DFT results

Formula & Case & Functional & Remark & Result \\
\hline
an adlayer of SiH on Si-terminated NbSi2(10-12) & 1.53 nm² cell & optB88-vdW//rev-vdW-DF2 & not checked against measurements; the surface itself rearranges; at best metastable in rev-vdW-DF2 & mean formation energy per adsorbate (15.0 per nm², against SiH4(g) and H2(g)) 0.06 eV \\
Cu(111) bearing a layer of Cu adatoms & 0.9 nm² cell & r2SCAN+rVV10//rev-vdW-DF2 & not checked against measurements & mean formation energy per adsorbate (1.1 per nm², against Cu(s)) 0.96 eV; mean formation energy per adsorbate (17.7 per nm², against Cu(s)) 0.00 eV; mean formation energy per adsorbate (21.1 per nm², against Cu(s)) 0.18 eV \\
an adlayer of Cp on Si-terminated C54-TiSi2(111) & 1.82 nm² cell & rev-vdW-DF2 & not checked against measurements; lies above a mixture of thinner and denser layers in rev-vdW-DF2 & mean formation energy per adsorbate (2.8 per nm², against CH4(g) and H2(g)) 5.59 eV \\
layer of surface-bound OH on (021)-oriented ZrSi$_{2}$ with silicon termination (unit cell with c < a < b) & 0.92 nm² cell & RPBE//rev-vdW-DF2 & not checked against measurements; the surface itself rearranges; lies above a mixture of thinner and denser layers in rev-vdW-DF2 & mean formation energy per adsorbate (10.9 per nm², against H2O(g) and H2(g)) -0.75 eV \\
an adlayer of hfac on Ru(0001) & 1.59 nm² cell, hfac: hexafluoroacetylacetonate & r2SCAN+rVV10//rev-vdW-DF2 & not checked against measurements & mean formation energy per adsorbate (0.6 per nm², against H2O(g), CH4(g), HF(g) and H2(g)) 7.88 eV; mean formation energy per adsorbate (1.3 per nm², against H2O(g), CH4(g), HF(g) and H2(g)) 7.88 eV; mean formation energy per adsorbate (1.9 per nm², against H2O(g), CH4(g), HF(g) and H2(g)) 7.92 eV; mean formation energy per adsorbate (2.5 per nm², against H2O(g), CH4(g), HF(g) and H2(g)) 8.39 eV; mean formation energy per adsorbate (3.1 per nm², against H2O(g), CH4(g), HF(g) and H2(g)) 8.82 eV \\
surface-bound NH on the Al-terminated (001) plane of theta-phase CuAl$_{2}$ & 1.46 nm² cell & RPBE//rev-vdW-DF2 & not checked against measurements; the surface itself rearranges & mean formation energy per adsorbate (10.9 per nm², against NH3(g) and H2(g)) -0.70 eV; mean formation energy per adsorbate (11.6 per nm², against NH3(g) and H2(g)) -0.60 eV; mean formation energy per adsorbate (13.0 per nm², against NH3(g) and H2(g)) -0.38 eV \\
Si-terminated tetragonal WSi$_{2}$(112) with an adlayer of H atoms & 1.24 nm² cell & rev-vdW-DF2 & not checked against measurements; the surface itself rearranges; may be far too high, as forms that rebuild the surface were set aside & mean formation energy per adsorbate (23.3 per nm², against H2(g)) -0.04 eV \\
Co/Si-terminated CoSi(100) with an adlayer of H atoms & 1.17 nm² cell & RPBE//rev-vdW-DF2 & not checked against measurements & mean formation energy per adsorbate (20.5 per nm², against H2(g)) 0.01 eV \\
adlayer of acac on the Al/Sc-terminated Al$_{3}$Sc(111) surface & 1.16 nm² cell, acac: acetylacetonate & r2SCAN+rVV10//rev-vdW-DF2 & not checked against measurements; the surface itself rearranges; may be too high, as it was run without spin & mean formation energy per adsorbate (3.4 per nm², against CH4(g), H2O(g) and H2(g)) 3.97 eV \\
hexagonal MoSi$_{2}$(10$\bar{1}$1) slab with a layer of Mo adatoms on its Si-terminated surface & 1.07 nm² cell & r2SCAN+rVV10//rev-vdW-DF2 & not checked against measurements; the surface itself rearranges; at best metastable in rev-vdW-DF2; lies above a mixture of thinner and denser layers in rev-vdW-DF2; may be far too high, as forms that rebuild the surface were set aside & mean formation energy per adsorbate (11.2 per nm², against Mo(s)) 0.80 eV; mean formation energy per adsorbate (13.1 per nm², against Mo(s)) 0.76 eV \\
adsorbed layer of chlorine atoms on the Si termination of TiSi(210) (lattice constants a > c > b) & 0.97 nm² cell & RPBE//rev-vdW-DF2 & not checked against measurements & mean formation energy per adsorbate (8.2 per nm², against Cl2(g)) -1.53 eV; mean formation energy per adsorbate (10.3 per nm², against Cl2(g)) -1.23 eV \\
an adlayer of CHC on Mo/N-terminated β-Mo2N(001) & 1.08 nm² cell & rev-vdW-DF2 & not checked against measurements & mean formation energy per adsorbate (0.9 per nm², against CH4(g) and H2(g)) 2.06 eV; mean formation energy per adsorbate (1.9 per nm², against CH4(g) and H2(g)) 2.13 eV; mean formation energy per adsorbate (3.7 per nm², against CH4(g) and H2(g)) 2.10 eV; mean formation energy per adsorbate (5.6 per nm², against CH4(g) and H2(g)) 2.16 eV; mean formation energy per adsorbate (6.5 per nm², against CH4(g) and H2(g)) 2.46 eV; mean formation energy per adsorbate (7.4 per nm², against CH4(g) and H2(g)) 2.70 eV \\
CH$_{3}$O adsorbed on Pt(111) & 1.29 nm² cell & rev-vdW-DF2 & - & mean formation energy per adsorbate (0.8 per nm², against CH4(g), H2O(g) and H2(g)) 1.56 eV; mean formation energy per adsorbate (3.1 per nm², against CH4(g), H2O(g) and H2(g)) 1.57 eV; mean formation energy per adsorbate (4.7 per nm², against CH4(g), H2O(g) and H2(g)) 1.57 eV; mean formation energy per adsorbate (6.2 per nm², against CH4(g), H2O(g) and H2(g)) 1.59 eV; mean formation energy per adsorbate (7.8 per nm², against CH4(g), H2O(g) and H2(g)) 1.65 eV; mean formation energy per adsorbate (8.6 per nm², against CH4(g), H2O(g) and H2(g)) 1.74 eV \\
MeCp overlayer on Rh(111) & 1.57 nm² cell & optB88-vdW//rev-vdW-DF2 & not checked against measurements & mean formation energy per adsorbate (0.6 per nm², against CH4(g) and H2(g)) 4.05 eV; mean formation energy per adsorbate (1.3 per nm², against CH4(g) and H2(g)) 4.12 eV; mean formation energy per adsorbate (1.9 per nm², against CH4(g) and H2(g)) 4.17 eV; mean formation energy per adsorbate (2.5 per nm², against CH4(g) and H2(g)) 4.23 eV; mean formation energy per adsorbate (3.2 per nm², against CH4(g) and H2(g)) 4.86 eV \\
atomic chlorine overlayer on the iridium (111) surface & 1.03 nm² cell & RPBE//rev-vdW-DF2 & - & mean formation energy per adsorbate (1.0 per nm², against Cl2(g)) -1.26 eV; mean formation energy per adsorbate (1.9 per nm², against Cl2(g)) -1.25 eV; mean formation energy per adsorbate (3.9 per nm², against Cl2(g)) -1.21 eV; mean formation energy per adsorbate (4.8 per nm², against Cl2(g)) -1.18 eV; mean formation energy per adsorbate (6.8 per nm², against Cl2(g)) -1.15 eV; mean formation energy per adsorbate (7.8 per nm², against Cl2(g)) -1.13 eV \\
adlayer of Cp on Si-terminated HfSi(210) (axes b < c < a) & 1.07 nm² cell & optB88-vdW//rev-vdW-DF2 & not checked against measurements & mean formation energy per adsorbate (0.9 per nm², against CH4(g) and H2(g)) 4.35 eV; mean formation energy per adsorbate (1.9 per nm², against CH4(g) and H2(g)) 4.38 eV; mean formation energy per adsorbate (2.8 per nm², against CH4(g) and H2(g)) 4.49 eV; mean formation energy per adsorbate (3.7 per nm², against CH4(g) and H2(g)) 4.63 eV \\
Al$_{3}$Ti(110)-Al surface carrying an atomic O adlayer & 1.4 nm² cell & r2SCAN+rVV10//rev-vdW-DF2 & not checked against measurements; the surface itself rearranges; may include the slab's own magnetism & mean formation energy per adsorbate (19.3 per nm², against O2(g)) -4.62 eV \\
CN adlayer on Si-terminated NiSi$_{2}$(111) & 1.15 nm² cell & r2SCAN+rVV10//rev-vdW-DF2 & not checked against measurements; the surface itself rearranges; at best metastable in rev-vdW-DF2; lies above a mixture of thinner and denser layers in rev-vdW-DF2; may be far too high, as forms that rebuild the surface were set aside & mean formation energy per adsorbate (13.0 per nm², against CH4(g), NH3(g) and H2(g)) 3.39 eV; mean formation energy per adsorbate (13.9 per nm², against CH4(g), NH3(g) and H2(g)) 3.39 eV \\
an adlayer of atomic O on Al/Ni-terminated NiAl(110) & 0.94 nm² cell & rev-vdW-DF2 & not checked against measurements; lies above a mixture of thinner and denser layers in rev-vdW-DF2 & mean formation energy per adsorbate (6.4 per nm², against O2(g)) -3.51 eV \\
an adlayer of SiF on Mo(111) & 1.2 nm² cell & r2SCAN+rVV10//rev-vdW-DF2 & a forced packing, past saturation & mean formation energy per adsorbate (13.3 per nm², against HF(g), SiH4(g) and H2(g)) -2.34 eV \\
Co/Si-terminated CoSi$_{2}$(110) with an adlayer of Cl atoms & 1.21 nm² cell & optB88-vdW//rev-vdW-DF2 & not checked against measurements; lies above a mixture of thinner and denser layers in rev-vdW-DF2 & mean formation energy per adsorbate (12.4 per nm², against Cl2(g)) -1.34 eV \\
NH adlayer on the Al-terminated γ-TiAl(110) surface & 1.37 nm² cell & optB88-vdW//rev-vdW-DF2 & not checked against measurements; the surface itself rearranges; lies above a mixture of thinner and denser layers in rev-vdW-DF2 & mean formation energy per adsorbate (11.0 per nm², against NH3(g) and H2(g)) -1.01 eV \\
NH$_{2}$* on Si-terminated IrSi(011) (axis setting b < a < c) & 1.57 nm² cell & rev-vdW-DF2 & not checked against measurements; the surface itself rearranges & mean formation energy per adsorbate (7.6 per nm², against NH3(g) and H2(g)) -0.64 eV; mean formation energy per adsorbate (10.2 per nm², against NH3(g) and H2(g)) -0.46 eV; mean formation energy per adsorbate (12.7 per nm², against NH3(g) and H2(g)) -0.29 eV; mean formation energy per adsorbate (13.3 per nm², against NH3(g) and H2(g)) -0.23 eV \\
an adlayer of N(CH3)2 on Si-terminated PtSi(011) (axes b < a < c) & 1.58 nm² cell & r2SCAN+rVV10//rev-vdW-DF2 & not checked against measurements; the surface itself rearranges & mean formation energy per adsorbate (5.7 per nm², against CH4(g), NH3(g) and H2(g)) 0.97 eV \\
NH(ads) on δ-Ni$_{2}$Si(100), Ni termination, axes chosen so that b < a < c & 1.05 nm² cell & r2SCAN+rVV10//rev-vdW-DF2 & not checked against measurements; the surface itself rearranges & mean formation energy per adsorbate (11.5 per nm², against NH3(g) and H2(g)) 0.36 eV; mean formation energy per adsorbate (13.4 per nm², against NH3(g) and H2(g)) 0.48 eV \\
atomic carbon overlayer on the cobalt (0001) surface & 0.85 nm² cell & r2SCAN+rVV10//rev-vdW-DF2 & not checked against measurements & mean formation energy per adsorbate (1.2 per nm², against CH4(g) and H2(g)) 2.51 eV \\
SiF adlayer on Si-terminated TaSi$_{2}$(10$\bar{1}$2) & 1.53 nm² cell & RPBE//rev-vdW-DF2 & not checked against measurements & mean formation energy per adsorbate (0.7 per nm², against HF(g), SiH4(g) and H2(g)) -1.31 eV; mean formation energy per adsorbate (2.0 per nm², against HF(g), SiH4(g) and H2(g)) -1.35 eV; mean formation energy per adsorbate (3.9 per nm², against HF(g), SiH4(g) and H2(g)) -1.34 eV; mean formation energy per adsorbate (7.9 per nm², against HF(g), SiH4(g) and H2(g)) -1.11 eV; mean formation energy per adsorbate (9.8 per nm², against HF(g), SiH4(g) and H2(g)) -0.90 eV \\
RuAl(100)-Al surface carrying an atomic I adlayer & 1.07 nm² cell & RPBE//rev-vdW-DF2 & not checked against measurements & mean formation energy per adsorbate (6.5 per nm², against I2(g)) -1.32 eV; mean formation energy per adsorbate (7.4 per nm², against I2(g)) -1.07 eV; mean formation energy per adsorbate (8.4 per nm², against I2(g)) -0.87 eV \\
Al/Co-terminated CoAl(110) with an adlayer of O atoms & 0.91 nm² cell & optB88-vdW//rev-vdW-DF2 & not checked against measurements; the surface itself rearranges; the program warned about an electronic state & mean formation energy per adsorbate (13.2 per nm², against O2(g)) -3.42 eV \\
NH$_{2}$ adsorbed on Ni(111) & 0.85 nm² cell & rev-vdW-DF2 & not checked against measurements & mean formation energy per adsorbate (9.4 per nm², against NH3(g) and H2(g)) -0.24 eV \\
adlayer of WCp on W(110) & 1.14 nm² cell & optB88-vdW//rev-vdW-DF2 & not checked against measurements & mean formation energy per adsorbate (0.9 per nm², against W(s), CH4(g) and H2(g)) 4.80 eV; mean formation energy per adsorbate (3.5 per nm², against W(s), CH4(g) and H2(g)) 4.22 eV; mean formation energy per adsorbate (5.3 per nm², against W(s), CH4(g) and H2(g)) 5.33 eV \\
an adlayer of SiH on Si-terminated Mo5Si3(110) & 1.01 nm² cell & RPBE//rev-vdW-DF2 & not checked against measurements; at best metastable in rev-vdW-DF2; lies above a mixture of thinner and denser layers in rev-vdW-DF2 & mean formation energy per adsorbate (14.9 per nm², against SiH4(g) and H2(g)) 0.44 eV \\